Calculated properties

When the reaction Ir(MeCp)(chd)(g) + 12 HCOOH(g) → Ir(s) + 24 CO(g) + 39/2 H2(g) (chd: 1,3-cyclohexadiene) is calculated with RPBE//rev-vdW-DF2 (remark: this method missed its lab check, putting depositions too far uphill), the electronic reaction energy is 24.59 eV, the reaction free energy with each gas at 1 bar (200 °C) is -0.80 eV, the reaction free energy with each gas at 1 bar (300 °C) is -5.04 eV and the reaction free energy with each gas at 1 bar (400 °C) is -9.30 eV.
We ran rev-vdW-DF2 on the reaction of MoCl₅(g) with 5 SiH(CH₃)₃(g) to give Mo(s), 5 SiCl(CH₃)₃(g) and 5/2 H₂(g) (remark: this method missed its lab check, putting depositions too far uphill) and found that its electronic reaction energy is -4.47 eV, its reaction free energy with each gas at 1 bar (200 °C) is -5.13 eV, its reaction free energy with each gas at 1 bar (300 °C) is -5.25 eV and its reaction free energy with each gas at 1 bar (400 °C) is -5.38 eV.
When the reaction RuH2(PF3)4(g) + O3(g) → Ru(s) + 4 PF3(g) + O2(g) + H2O(g) is calculated with rev-vdW-DF2 (remark: this method missed its lab check, putting depositions too far uphill), the electronic reaction energy is -1.61 eV, the reaction free energy with each gas at 1 bar (200 °C) is -4.70 eV, the reaction free energy with each gas at 1 bar (300 °C) is -5.32 eV and the reaction free energy with each gas at 1 bar (400 °C) is -5.92 eV.
When the reaction NiCp(NO)(g) + 2 SiH3CH3(g) → NiSi2(s) + CpH(g) + 3/2 H2(g) + NO(g) + 2 CH4(g) is calculated with RPBE//rev-vdW-DF2 (remark: this method missed its lab check, putting depositions too far uphill), the electronic reaction energy is -0.60 eV, the reaction free energy with each gas at 1 bar (200 °C) is -1.89 eV, the reaction free energy with each gas at 1 bar (300 °C) is -2.17 eV and the reaction free energy with each gas at 1 bar (400 °C) is -2.44 eV.
We ran optB88-vdW//rev-vdW-DF2 on the reaction 1/2 [RhCl(PF3)2]2(g) + 1/2 HCHO(g) → Rh(s) + 2 PF3(g) + 1/2 CO(g) + HCl(g) (remark: this method missed its lab check, putting depositions too far uphill) and found that its electronic reaction energy is 1.31 eV, its reaction free energy with each gas at 1 bar (200 °C) is -0.75 eV, its reaction free energy with each gas at 1 bar (300 °C) is -1.13 eV and its reaction free energy with each gas at 1 bar (400 °C) is -1.50 eV.
We ran r2SCAN+rVV10//rev-vdW-DF2 on the reaction Co(iPr-amd)2(g) + 3/2 Al(CH3)2Cl(g) → CoAl(s) + 1/2 AlCl3(g) + 17/6 CH3CHCH2(g) + 2 CH3CN(g) + 2 HCN(g) + 9/2 CH4(g) (iPr-amd: N,N'-diisopropylacetamidinate) (remark: this method missed its lab check, putting depositions too far uphill) and found that its electronic reaction energy is 4.27 eV, its reaction free energy with each gas at 1 bar (200 °C) is -3.23 eV, its reaction free energy with each gas at 1 bar (300 °C) is -4.62 eV and its reaction free energy with each gas at 1 bar (400 °C) is -6.00 eV.
We ran optB88-vdW//rev-vdW-DF2 on the reaction Ni(iPr-dad)2(g) + 1/2 Si2Cl6(g) + 3/2 H2(g) → NiSi(s) + 4 CH3C(CH2)NH2(g) + 2 C2H2(g) + 3 HCl(g) (iPr-dad: 1,4-diisopropyl-1,4-diazabutadiene) (remark: this method missed its lab check, putting depositions too far uphill) and found that its electronic reaction energy is 7.75 eV, its reaction free energy with each gas at 1 bar (200 °C) is 2.26 eV, its reaction free energy with each gas at 1 bar (300 °C) is 1.19 eV and its reaction free energy with each gas at 1 bar (400 °C) is 0.13 eV.
When the reaction TiCl4(g) + 7/2 [AlI3]2(g) + 13/2 H2(g) → Al3Ti(s) + 4 AlClI2(g) + 13 HI(g) is calculated with rev-vdW-DF2 (remark: this method missed its lab check, putting depositions too far uphill), the electronic reaction energy is 14.52 eV, the reaction free energy with each gas at 1 bar (200 °C) is 9.42 eV, the reaction free energy with each gas at 1 bar (300 °C) is 8.48 eV and the reaction free energy with each gas at 1 bar (400 °C) is 7.56 eV.
When the reaction Ti(N(CH3)2)2Cl2(g) + 3 SiH4(g) → TiSi2(s) + 2 CH3NCH2(g) + SiCl2(g) + 7 H2(g) is calculated with RPBE//rev-vdW-DF2 (remark: this method missed its lab check, putting depositions too far uphill), the electronic reaction energy is 3.95 eV, the reaction free energy with each gas at 1 bar (200 °C) is -0.09 eV, the reaction free energy with each gas at 1 bar (300 °C) is -0.81 eV and the reaction free energy with each gas at 1 bar (400 °C) is -1.54 eV.
When the reaction MoOCl4(g) + 11/4 SiH3CH3(g) → MoSi2(s) + 3/4 SiCl4(g) + CO(g) + 17/4 H2(g) + 7/4 CH4(g) + HCl(g) is calculated with rev-vdW-DF2 (remark: this method missed its lab check, putting depositions too far uphill), the electronic reaction energy is -1.30 eV, the reaction free energy with each gas at 1 bar (200 °C) is -4.19 eV, the reaction free energy with each gas at 1 bar (300 °C) is -4.72 eV and the reaction free energy with each gas at 1 bar (400 °C) is -5.26 eV.
We ran rev-vdW-DF2 on the reaction Co(EtCp)2(g) + 4 SiH3Cl(g) → CoSi2(s) + 2 cyclo[C(CHCH3)CHCHCHCH](g) + 2 SiCl2(g) + 7 H2(g) (remark: this method missed its lab check, putting depositions too far uphill) and found that its electronic reaction energy is 2.85 eV, its reaction free energy with each gas at 1 bar (200 °C) is -1.33 eV, its reaction free energy with each gas at 1 bar (300 °C) is -2.09 eV and its reaction free energy with each gas at 1 bar (400 °C) is -2.85 eV.
We ran optB88-vdW//rev-vdW-DF2 on the reaction WBr5(g) + 3/2 Si3H8(g) → WSi2(s) + 5/2 SiBr2(g) + 6 H2(g) (remark: this method missed its lab check, putting depositions too far uphill) and found that its electronic reaction energy is -0.60 eV, its reaction free energy with each gas at 1 bar (200 °C) is -4.17 eV, its reaction free energy with each gas at 1 bar (300 °C) is -4.84 eV and its reaction free energy with each gas at 1 bar (400 °C) is -5.51 eV.